{"formula": "clean W(110)", "case": "MoCl5 adsorbed on a full inhibitor layer of butylamine (bound by BuNH2 → C4H10N* + ½ H2; 6.1 per nm²), simulation cell cross-section 1.48 nm²", "xc": "transition-state theory on rev-vdW-DF2//r2SCAN+rVV10", "remark": "not checked against measurements; each molecule is taken to wait as the bound ion; the adsorbed precursor is ionized, so this holds only at about one per cell; with estimated vibrations", "Arrhenius activation energy of molecular desorption (400 °C) [eV]": 1.17, "log10 of the rate constant of molecular desorption in s⁻¹ (250 °C)": 5.6, "log10 of the rate constant of molecular desorption in s⁻¹ (400 °C)": 8.1, "log10 of the rate constant of molecular desorption in s⁻¹ (550 °C)": 9.7}